Computed values

crystal & symmetry & system & functional & computed smallest direct gap [eV] \\
\hline
monoclinic AlB$_{5}$N$_{6}$ & Cm, monoclinic & - & GFN1-xTB (tight binding) & 3.518 \\
cubic Li$_{2}$TaNbO$_{6}$ & Fm$\bar{3}$m, cubic & at p = 7.5 GPa & HSE06@PBE & 3.909 \\